DFT results

Calculations on cubic PbTiO3 (Pm-3m) (started as Pmmm) with DFT-HSE06 (remark: doubtful: it includes the strain energy of another functional's geometry) yield a structural energy difference relative to the P4mm form of 33.79 meV/atom.